DFT results

formula & symmetry & system & theory & remark & result \\
\hline
CuPt9Zn2 & P4/mmm & neutral Pt vacancy defect (VPt) (site 1 of 4), 48-atom cell & r²SCAN & - & average displacement of first-nearest-neighbor atoms away from the defect site -0.050 Å; displacement d_max of the most displaced host atom 0.063 Å \\
Mg3Sc12Zr & P4/mmm & Hf-on-Sc substitution (HfSc) (site 2 of 5), 1 in 24 & r²SCAN+SOC & - & average DOS within approximately ±0.4 eV of the Fermi level 1.442 states/eV per atom \\
Ag2GaSe4Sn & I-4 & Mn-on-Ag substitution (MnAg) (site 1 of 2), 1 in 10 & r²SCAN & - & substitution energy E_sub -1.20 eV \\
GeRu2SiY & - & (100)-oriented slab, about 8 Å thick & r²SCAN & - & average DOS within approximately ±0.2 eV of the Fermi level 0.707 states/eV per atom \\
ordered Cd0.25Hg0.75S0.5Se0.5 & Amm2 & - & GGA-PBEsol & - & θ_D from the mean sound velocity 159.8 K \\
CsLaTe2(11-20) slab & R3m & 11.7 Å film & PBEsol+D3(BJ) & - & VBM depth below vacuum 3.86 eV \\
ordered Hg0.5Zn0.5S(0 1 0) slab & Pna2_1 & 4.0 Å film & GGA-PBEsol & - & VBM depth below vacuum 5.98 eV \\
Hf3Rh2CuGaAl2 & Amm2 & (010) surface, 12.4 Å film & r²SCAN+SOC & - & workfunction 4.15 eV \\
CuPt-ordered InP0.5As0.5 & - & - & GGA-PBEsol & - & enthalpy of formation -0.21 eV atom⁻¹ \\
Co2Fe8Si(1 0 0) slab & C2/m & 13.7 Å film & HISS & - & workfunction 4.11 eV \\
F6NaRe(0 0 1) slab & Fm-3m & 8.4 Å film & HSE & doubtful & electron affinity (EA) 5.71 eV \\
C5HfNb3W & R3m & neutral Hf-on-Nb antisite defect (HfNb) (site 1 of 3), 40-atom cell & HSE & - & average DOS within approximately ±0.4 eV of the Fermi level 0.259 states/eV per atom \\
Bi8Pd3Pt(0001) slab & R-3 & 3.9 Å film & HSE & - & calculated bandgap energy 0.00 eV \\
Pt2Sc4Zn & R-3m & Zr-on-Sc substitution (ZrSc) (11-fold site), 1 in 16 & r²SCAN+SOC & - & average DOS within approximately ±0.4 eV of the Fermi level 0.624 states/eV per atom \\
ordered W1.5Mo1.5Ni & P4mm & neutral Ni-on-Mo antisite defect (NiMo) (next to 6 Mo, 4 Ni and 2 W), 32-atom cell & GGA-PBEsol & - & average DOS within approximately ±0.4 eV of the Fermi level 0.849 states/eV per atom \\
B2Co5Ti3 & P4/mbm & neutral Co-on-B antisite defect (CoB), 40-atom cell, from the pure elements & optPBE-vdW & doubtful: it includes the strain energy of another functional's geometry & energy of formation 1.89 eV \\